formula, symmetry, case, method, mean nearest-neighbour (NN) spacing [Å], vertical distance between the film's topmost and bottommost nuclei [Å], closest atom–atom distance [Å]
HfPt₂(001) slab, "I4/mmm, No. 139", 13.0-Å-thick slab, r²SCAN, 2.793, 11.42, 2.791